DFT results

| Crystal | Space group | Case | Method | Result |
|---|---|---|---|---|
| TaLaO4 | C2/c, #15 | - | SevenNet-0 (machine-learned potential) | formation energy per atom -3.30 eV atom⁻¹ |
| Ta2TiHfN4 | Pmm2, #25 | 1/1 superlattice | DFT-PBEsol | DOS near E_F (about ±0.4 eV) 0.404 states/eV per atom |
| BiSbSe2Te | - | 2D form | PBE+D3 | electron affinity 4.63 eV |
| CdCl2 | - | 2D form | r²SCAN+rVV10 | electron affinity 3.76 eV |
| Bi2SeTe2 | - | 2D form | PBE+D3 | computed bandgap 0.91 eV |
| NbZrCN | Pmmm, #47 | 3/3 superlattice | WC | DOS near E_F (about ±0.4 eV) 0.378 states/eV per atom |
| HfZrCN | C2/m | 1 + 1 superlattice | PET-MAD-S 1.6 (machine-learned potential) | formation energy per atom -1.59 eV atom⁻¹ |
| HgZnSTe | P3m1, #156 | - | DFT-r2SCAN | volume per atom 27.3 Å^3/atom |